Simulation summary

compound  space group  system  method  remark  electronic DOS in a window of about ±0.2 eV centered on the Fermi energy [states/eV per atom]
CePtPO  P4/nmm  -  PBEsol+SOC  -  1.173
α-TiCr2  -  +2.4% [111] uniaxial strain  PBEsol  doubtful: the k-mesh, or the interpolation on it, may be too coarse  0.552